## Ru(CO)2 adsorbed on Ru(0001) precovered with 7.9 CO per nm², 1.02 nm² cell
optB88-vdW//rev-vdW-DF2 results
remark: the same calculation in rev-vdW-DF2 missed its lab check on clean surfaces; an adsorbed state may be short-lived; a ligand is bound by another atom than usual
adsorption energy difference from the bare surface (positive if weaker): 0.95 eV

## BH3 adsorbed on a (211) rhodium surface already carrying 1.7 acetylacetonate groups per square nanometer, 1.78 nm² cell, acac: acetylacetonate
rev-vdW-DF2 results
remark: this method missed its lab check on clean surfaces; the clean surface's cell may differ in width
adsorption energy difference from the bare surface (positive if weaker): 0.03 eV

## CH3O on C6H6/Mo(321) at a precoverage of 1.2 C6H6/nm², supercell area of 1.67 nm²
rev-vdW-DF2 results
remark: this method missed its lab check on clean surfaces; the clean surface's cell may differ in width
adsorption energy difference from the bare surface (positive if weaker): 0.01 eV

## SiH4/Mo3Si(110) (Si-terminated, Si precoverage 17.7 nm⁻²), supercell area of 1.35 nm²
rev-vdW-DF2 results
remark: this method missed its lab check on clean surfaces; the search may have missed a lower arrangement of the layer; it binds differently on the clean surface
adsorption energy difference from the bare surface (positive if weaker): 1.05 eV